DFT results

Zn_Nb defect 0.7 Å beneath the Si-terminated (10-12) surface of NbSi2 / rev-vdW-DF2 / height of Zn above the clean surface's top atoms -0.46 Å / displacement of Zn from the lattice site 0.34 Å / distance from Zn to the nearest Si 2.62 Å / distance from Zn to the nearest Nb 3.10 Å / Bader charge of Zn 0.24 e / largest displacement of a host atom 0.90 Å
Zn in place of one Pd atom in the top plane of the Pd(111) surface / rev-vdW-DF2 / height of Zn above the clean surface's top atoms -0.06 Å / displacement of Zn from the lattice site 0.06 Å / distance from Zn to the nearest Pd 2.70 Å / Bader charge of Zn 0.47 e / largest displacement of a host atom 0.03 Å
Zn in place of one Ir atom 2.2 Å below the stepped Ir(211) surface / rev-vdW-DF2 / height of Zn above the clean surface's top atoms -2.31 Å / displacement of Zn from the lattice site 0.06 Å / distance from Zn to the nearest Ir 2.63 Å / Bader charge of Zn 0.62 e / largest displacement of a host atom 0.07 Å
substitutional Zn atom in the topmost atomic layer of the stepped Ru(10-15) surface / rev-vdW-DF2 / height of Zn above the clean surface's top atoms 0.15 Å / displacement of Zn from the lattice site 0.16 Å / distance from Zn to the nearest Ru 2.69 Å / Bader charge of Zn 0.17 e / largest displacement of a host atom 0.07 Å
substitutional Zn atom in the topmost atomic layer of the stepped Mo(321) surface / rev-vdW-DF2 / height of Zn above the clean surface's top atoms 0.14 Å / displacement of Zn from the lattice site 0.15 Å / distance from Zn to the nearest Mo 2.70 Å / Bader charge of Zn -0.21 e / largest displacement of a host atom 0.09 Å
substitutional Zn at a top-layer Al site of the Al-terminated RuAl(100) surface / rev-vdW-DF2 / height of Zn above the clean surface's top atoms 0.19 Å / displacement of Zn from the lattice site 0.19 Å / distance from Zn to the nearest Ru 2.56 Å / distance from Zn to the nearest Al 2.98 Å / Bader charge of Zn 0.15 e / largest displacement of a host atom 0.02 Å
Al/Co-terminated CoAl(110) with one Co atom 0.2 Å below the surface replaced by Zn / rev-vdW-DF2 / height of Zn above the clean surface's top atoms 0.46 Å / displacement of Zn from the lattice site 0.66 Å / distance from Zn to the nearest Al 2.59 Å / distance from Zn to the nearest Co 2.82 Å / Bader charge of Zn -0.48 e / largest displacement of a host atom 0.12 Å
Zn in place of one Cu atom 4.1 Å below the Cu(111) surface / rev-vdW-DF2 / height of Zn above the clean surface's top atoms -4.13 Å / displacement of Zn from the lattice site 0.01 Å / distance from Zn to the nearest Cu 2.56 Å / Bader charge of Zn 0.22 e / largest displacement of a host atom 0.03 Å
Zn in place of one Si atom 4.5 Å below the Si-terminated IrSi(011) surface, axes b < a < c / rev-vdW-DF2 / height of Zn above the clean surface's top atoms -4.50 Å / displacement of Zn from the lattice site 0.12 Å / distance from Zn to the nearest Ir 2.50 Å / distance from Zn to the nearest Si 2.70 Å / Bader charge of Zn 0.41 e / largest displacement of a host atom 0.17 Å
Zn in place of one Si atom 5.1 Å below the Si-terminated PtSi(011) surface, axes b < a < c / rev-vdW-DF2 / height of Zn above the clean surface's top atoms -5.10 Å / displacement of Zn from the lattice site 0.06 Å / distance from Zn to the nearest Pt 2.55 Å / distance from Zn to the nearest Si 2.86 Å / Bader charge of Zn 0.50 e / largest displacement of a host atom 0.14 Å
Al-terminated Al3Ti(110) slab with Zn substituted at one Al site 4.0 Å below the surface / rev-vdW-DF2 / height of Zn above the clean surface's top atoms -3.95 Å / displacement of Zn from the lattice site 0.02 Å / distance from Zn to the nearest Ti 2.71 Å / distance from Zn to the nearest Al 2.84 Å / Bader charge of Zn -0.69 e / largest displacement of a host atom 0.03 Å